First-principles data

PET-OMAD-S (machine-learned potential) predicts that BaPdZn2 in #160 has a volume of 23.4 Å³ per atom.